Calculated properties

Fe3 Ni2 Pd1 (C2/m), +2% biaxial strain in the (001) plane; WC; magnetization M 1.64 μB per atom
K2Mn3Si5O14 (P-1); PBE+U; magnetization M 0.21 μB per atom
RhCo (P-6m2), +2% biaxial strain in the (0001) plane, other dimensions held; LDA; magnetization M 1.00 μB per atom
Co1 Sb1 Zr1 (F-43m), on the lattice of ZrCoBi; LDA; magnetization M 0.00 μB per atom
HfVTi2O8 (Cmm2), -0.5% biaxial strain in the (100) plane; LAK; magnetization M 0.08 μB per atom
Co5 Ge6 Hf1 Ni1 (Cmm2), at 15 GPa; vdW-DF-cx; magnetization M 0.00 μB per atom
Co1 Fe1 Ni2 (F-43m); WC; magnetization M 1.40 μB per atom
C1 Si1 Sn1 Ti1 (Pmm2); rev-vdW-DF2; magnetization M 0.27 μB per atom